With GGA-PBEsol, we obtain for BaIrAlO6 in #149 a bulk modulus B of 96 GPa.

With SOGGA, we obtain for a neutral Sr interstitial in SrY2Ag2Al7 in C2/m (36-atom cell) an average DOS within approximately ±0.4 eV of the Fermi level of 0.370 states/eV per atom.

Calculations on a neutral Au monovacancy (V(Au)) in a sheet of AuCoF6 (periodic cell with 32 atoms) with GGA-PBEsol yield a total spin magnetic moment of the cell of 11 Bohr magnetons and a maximum spin magnetic moment on a single atom of 1.957 Bohr magnetons.

Calculations on Cu substituting for Mg (next to 1 S and 3 Se) in MgCdSSe in Cm (1 in 8) with HSE (remark: doubtful) yield a total spin magnetic moment of the cell of 1 Bohr magnetons.

Calculations on infinite-layer LaNiO2 with HSE yield an average DOS within approximately ±0.4 eV of the Fermi level of 0.059 states/eV per atom, a spin polarisation in the vicinity of the Fermi level of 56.94 % and a maximum spin magnetic moment on a single atom of 1.018 Bohr magnetons.

Calculations on Si-site Zn (Zn(Si)) in Mg2LaSi2 in #123 (sublattice concentration 1/16) with r2SCAN+SOC yield an average DOS within approximately ±0.4 eV of the Fermi level of 0.319 states/eV per atom.

Calculations on S-site Br (Br(S)) (site 5 of 5) in Zr4S5SeTe2 in #6 (sublattice concentration 1/15) with r2SCAN+D3(BJ) yield an average DOS within approximately ±0.4 eV of the Fermi level of 0.286 states/eV per atom.

Calculations on a (001)-oriented dipotassium hexabromoosmate surface in #12 (5.9 Å thick) with PET-OMat-S (machine-learned potential) yield a specific surface energy of 0.04 J/m^2.

With TASK, we obtain for the (010) surface of RbO2 in C2/c (6.8 Å film) an average DOS within approximately ±0.2 eV of the Fermi level of 1.367 states/eV per atom.

Calculations on In3Al2As4Sb in #44 with PET-OMAD-S (machine-learned potential) yield a Debye temperature ΘD from the average sound velocity of 251.0 K.

Calculations on K3NbO2SeS in #8 with GGA-PBEsol yield a static εr of 6.5.

Calculations on Si substituting for Ga (site 4 of 5) in Ga5Al3N5P3 in P3m1 (1 in 15) with r²SCAN yield a ΔE_sub of 0.34 eV.

With HSEsol, we obtain for a (100)-oriented Pd2Au8Al surface in #12 (20.7 Å thick) a workfunction of 4.94 eV.

With r²SCAN, we obtain for a (110)-oriented Ge3Se4 surface in #12 (7.1 Å thick) a specific surface energy of 0.16 J/m^2.

Calculations on a neutral Au-on-In antisite (next to 1 Ag, 1 Au, 3 In and 4 Ni) in Ni4AuAgIn6 in P2/m (36-atom cell) with HSE yield an average DOS within approximately ±0.4 eV of the Fermi level of 0.370 states/eV per atom.

Calculations on Heusler MgNi2In in #225 with WC yield an average DOS within approximately ±0.2 eV of the Fermi level of 0.593 states/eV per atom and a ⟨vF⟩ of 5.758 10⁵ m/s.